First-principles data

DFT (LDA) run on Ga₅Hg [P6̄m2] finished: DOS within ~0.2 eV of E_F = 0.383 states/eV per atom
MACE-MPA-0 (machine-learned potential) run on FeMnO₆Y₂ [P6̄m2] (remark: not the ground state) finished: V/N = 13 A^3/atom
PW91 run on ScYAlN3 [I4mm] finished: electron effective mass = 0.20 m_0
DFT-PBEsol run on BC8 C finished: density = 3.616 g cm⁻³, mean NN distance = 1.455 Å, lattice parameter a = 4.452 Å, shortest interatomic distance involving C = 1.455 Å [measured: C (phase not stated): density 3.5 g/cm³ (293 K, higher of two allotrope values)]
DFT-PBEsol run on NaO₂Sb [P4mm], ε_biax = +1% in the (110) plane finished: minimum optical phonon frequency ω_min at the Γ point (imaginary modes negative) = 182.9 1/cm
DFT-PBEsol run on Li2Ni3SbO8 [R-3m], +1.5% biaxial strain in the (0001) plane finished: net magnetization = 0.2 μ_B/atom
GFN1-xTB (tight binding) run on GeSi₂Sn [P3m1], uniaxial [112̄0] strain of -1.5% finished: V/N = 25 A^3/atom
DFT-r2SCAN run on rock-salt CdTe [Fm3̄m], under biaxial strain of -4.5% in the (001) plane, other dimensions fixed finished: DOS within ~0.2 eV of E_F = 0.303 states/eV per atom, mean Fermi speed = 5.817 10⁵ m/s, ΔE vs. the undeformed cell = 55.54 meV per atom, average of the two in-plane principal stresses (tension taken as positive) = -7.797 GPa